DFT results

compound & symmetry & system & functional & remark & result & experiment \\
\hline
ZrNi$_{5}$ & F$\bar{4}$3m & Cu$_{Ni}$ (16-fold site), 1 in 20 & DFT-LDA & doubtful & near-Fermi-level density of states (DOS, window half-width ≈ 0.4 eV) 0.952 states/eV per atom & - \\
Mg5CdSe4S2 & Cm & - & GLLB-SC & - & electron band mass 0.26 m0 & - \\
Mo & Im-3m & Pb substituting for Mo, 3.12% Pb & GGA-PBE & - & near-Fermi-level density of states (DOS, window half-width ≈ 0.4 eV) 0.634 states/eV per atom & - \\
Zn2PI & - & S substituting for P in a sheet, 1 in 9 & GGA-PBE & doubtful & ionization energy 3.88 eV & - \\
MgZn5O6 & P3m1 & F substituting for O (site 2 of 6), 1 in 18 & GGA-PBEsol & - & energy of substitution 0.28 eV & - \\
(100)-oriented RuCuAl$_{4}$ surface & P4/nmm & 8.3 Å film & GGA-PBE & - & average nearest-neighbor distance ⟨d$_{NN}$⟩ 2.459 Å; distance between the top and bottom atomic planes of the slab 7.264 Å; minimum nearest-neighbour distance 2.409 Å & - \\
NbW$_{2}$CN$_{2}$ & P$\bar{6}$m2 & Ta$_{W}$, under -2.4% of biaxial strain in the (0001) plane (on the ordered crystal's own axes), 1 in 8 & r2SCAN meta-GGA & - & near-Fermi-level density of states (DOS, window half-width ≈ 0.4 eV) 0.205 states/eV per atom & - \\
NiCu2 & I4/mmm & (001) surface, 10.6 Å film & GGA-PBE & - & work function φ 4.65 eV & - \\
Zr$_{2}$RuC & P6$_{3}$/mmc & Ru$_{i}^{0}$, 32-atom cell, from the pure elements & GGA-PBEsol & doubtful: the cell's symmetry or starting geometry may have kept it from a lower structure & formation energy 1.10 eV & - \\
RhPt & P4/mmm & (110) surface, 3.8 Å film & GGA-PBEsol & - & work function φ 5.65 eV & - \\
(010)-oriented VTiO$_{4}$ surface & Cmmm & 13.0 Å film & GGA-PBEsol & - & near-Fermi-level density of states (DOS, window half-width ≈ 0.2 eV) 0.373 states/eV per atom; spin polarisation of the electronic states near the Fermi level 99.64 %; maximum local spin moment 0.799 μB & - \\
cubic Sr$_{2}$NiWO$_{6}$ & - & - & SCAN & - & electron band mass 2.60 m0 & - \\
Sn3Si4Ge7 & Cm & - & GGA-PBEsol & - & ΔH$_{f}$ 0.06 eV/atom & - \\
AlSb & - & (110) film, about 9 Å thick, with P for the outermost Sb & GGA-PBE & - & CBM depth below vacuum 4.30 eV & - \\
(110)-oriented zinc-blende InN surface & - & 5.3 Å film & DFT-LDA & - & CBM depth below vacuum 4.97 eV & InN (P63mc): electron affinity = 5.8 eV \\
W$_{2}$Co$_{3}$Ir & R$\bar{3}$m & - & GGA-PBEsol & - & volume per atom 12.5 Å³/atom & - \\
(100)-oriented ordered Sc$_{0.8}$Al$_{0.2}$N surface & C2/m & 4.5 Å film & GGA-PBEsol & - & surface energy σ 3.64 J/m^2 & - \\
(100)-oriented LuZrAu$_{4}$ surface & C2/m & 17.8 Å film & GGA-PBE & - & theoretical energy gap 0.00 eV & - \\
In$_{6}$Al & - & (100) slab, about 12 Å thick & r2SCAN meta-GGA & - & work function φ 3.99 eV & - \\
In2Ga2AlSb5 & R3m & (11-20) surface, 9.0 Å film & BLYP & - & ionization energy 4.23 eV & - \\
YCuAs$_{2}$ & P4/nmm & - & r2SCAN meta-GGA & - & near-Fermi-level density of states (DOS, window half-width ≈ 0.2 eV) 0.228 states/eV per atom & - \\
WSeTe & P6$_{3}$mc & - & HSE06@PBE & - & theoretical E$_{g}$^dir 1.874 eV & - \\
(110)-oriented Ti$_{2}$HgSn surface & Pmmm & 4.8 Å film & r2SCAN meta-GGA & - & near-Fermi-level density of states (DOS, window half-width ≈ 0.2 eV) 1.094 states/eV per atom & - \\
(11$\bar{2}$0)-oriented millerite-type NiSe surface & - & 4.9 Å film & GGA-PBE & doubtful: it includes the strain energy of another functional's geometry & surface energy σ 0.50 J/m^2 & - \\